Simulation summary

Q: What does r2SCAN+rVV10 give for molybdomenite (PbSeO3)?
A: The heat of formation is -1.16 eV per atom.
Experiment gives it a formation enthalpy of -127.3 kcal/mol (298 K).

Q: What does r²SCAN give for the Hf2W3Re (21-31) surface (R-3m)?
A: The vacuum work function is 3.86 eV.

Q: What does r2SCAN+rVV10, against HSE06's band edges give for B on C's site in GeSi3C4 (Pmn21)?
A: The depth of the deepest CTL from the closest band edge is 0.30 eV and the dopant acceptor ionisation energy from the valence-band edge is 0.30 eV.

Task: estimate the r²SCAN result for CsPd4S2 (Cmmm).
Answer: weighted surface energy of the Wulff shape 0.50 J/m2, Wulff area fraction of the main facet family 38 %, degree of flatness of the equilibrium particle shape 1.55, equilibrium crystal shape (ECS) elongation 1.27, sphericity of the equilibrium crystal shape 0.88 and E_f of a 5 nm nanoparticle -0.443 eV per atom

Task: estimate the r²SCAN result for the (101) surface of V2Re (I4/mmm).
Answer: γ_surf 3.61 J/m2

Q: What does r²SCAN give for Lu15AgBi16O48 (P1)?
A: The atomic volume is 15.4 Å^3/atom.

Task: estimate the HSE06 result for In2Nb3HS6 (P-3c1).
Answer: calculated band gap Eg 0.00 eV

Task: estimate the r²SCAN result for Co7Al11 (R-3m) (remark: the magnetic order is undecided).
Answer: net magnetic moment μ 0.00 μB per atom

Task: estimate the HSE06 result for Ca2AlTaO6 (P21/c).
Answer: calculated direct gap Eg^dir 5.97 eV

Q: What does r²SCAN give for the Ta7Nb2Au4C6 (001) surface (P2/m) (remark: on the first side of (001), next to Au)?
A: The kinetic barrier to dissociation of surface-bound H2O with the r2SCAN meta-GGA is 1.45 eV, the r2SCAN E_act for surface dissociation of H2O (gas-phase initial state) is 1.15 eV, the H2O dissociated-state energy with the fragments next to each other (r2SCAN meta-GGA) is 0.31 eV and the TS energy for H2O bond scission calculated with the r2SCAN meta-GGA is 1.15 eV.

Task: estimate the r2SCAN+rVV10 result for HgSbF7 (Pnma).
Answer: atomic volume 17.3 Å^3/atom

Task: estimate the r²SCAN result for Lu2Si2O7 (P41212).
Answer: net magnetic moment μ 0.00 μB per atom

Task: estimate the r2SCAN+rVV10 result for the Ag_i defect in Li2CdSnTe4 (Pmn21).
Answer: Δμ_tot of the cell upon incorporation of a single Ag atom 0.00 μ_B

Q: What does r²SCAN give for ScRhZrRuTe2 (R3m)?
A: The heat of formation is -1.00 eV per atom.

Task: estimate the r²SCAN result for the He_i defect in WNi3P12 (R-3).
Answer: E_bind (single He interstitial) -0.20 eV, ΔV_rel(He_i) 1.0 Å^3 and Δμ_tot of the cell upon incorporation of a single He atom 0.03 μ_B

Q: What does r²SCAN give for Sc2HfZr6N9 (P-31m)?
A: The atomic volume is 11.8 Å^3/atom.

Task: estimate the G0W0@r2SCAN (with r2SCAN's spin-orbit coupling added) result for ScRhO3 (Ibca).
Answer: calculated minimum direct band gap (G0W0+SOC) 1.94 eV and calculated offset of the smallest direct gap above the band gap in G0W0 with SOC 0.08 eV

Q: What does r²SCAN give for PdRuTe4 (P21/c) (slab: large)?
A: The *OH adsorption energy ΔE from r2SCAN is 0.47 eV, the *OOH adsorption energy ΔE from r2SCAN is 3.65 eV and the r2SCAN adsorption energy difference (OH minus OOH) is -3.19 eV.

Task: estimate the RPBE result for the Th2As3S (001) surface (P21/m).
Answer: E_ads(H) from RPBE 0.27 eV, *OH adsorption energy ΔE from RPBE -0.23 eV and ΔE(*H) − ΔE(*OH) (GGA-RPBE) 0.50 eV

Q: What does r2SCAN+rVV10 give for CsKSiAs2 (C2/m)?
A: The bulk modulus is 21 GPa.

Q: What does r2SCAN+rVV10 give for the Li2MgCl4 (211) surface (Imma)?
A: The γ_surf is 0.37 J/m2.

Q: What does revTPSS give for Ti4GaGe (P-6m2)?
A: The ρ is 5.97 g/cm³ and the density of states at the Fermi energy is 1.04 per eV per atom.

Task: estimate the r²SCAN result for CsNb9C6Se6 (P-31m).
Answer: net magnetic moment μ 0.00 μB per atom

Q: What does r²SCAN give for CsHf10CoZn3Bi4 (P4mm)?
A: The ρ is 10.67 g/cm³, the energy above the convex hull of competing phases is 48 meV per atom, the cohesive energy (E_coh) is 4.60 eV per atom and the density of states at the Fermi energy is 0.55 per eV per atom.

Task: estimate the r²SCAN result for the Ta6Ga2Ge9As (001) surface (C2).
Answer: vacuum work function 4.39 eV

Q: What does r2SCAN+rVV10 give for CsYTe2 (P63/mmc)?
A: The bulk modulus is 31 GPa.

Q: What does r2SCAN+rVV10 give for ordered Mg0.2Cd0.8Te (I-4m2)?
A: The atomic volume is 34.4 Å^3/atom.

Task: estimate the HSE06 result for Na2SiP2 (Ibam).
Answer: calculated direct gap Eg^dir 2.05 eV, ρ 2.06 g/cm³ and energy above the convex hull of competing phases -49 meV per atom

Task: estimate the r2SCAN+rVV10 result for UTa3 (Fm-3m).
Answer: ρ 17.33 g/cm³, energy above the convex hull of competing phases 196 meV per atom, cohesive energy (E_coh) 7.57 eV per atom and density of states at the Fermi energy 0.88 per eV per atom

Q: What does r²SCAN give for the CaBiAlTiO6 (02-21) surface (R3)?
A: The γ_surf is 1.15 J/m2.

Task: estimate the r²SCAN result for BaY5Sb2Te4 (P4/mmm).
Answer: net magnetic moment μ 0.00 μB per atom

Task: estimate the r2SCAN+rVV10 result for Ca9Zn(AsO4)6(O2) (P1).
Answer: net magnetic moment μ 0.00 μB per atom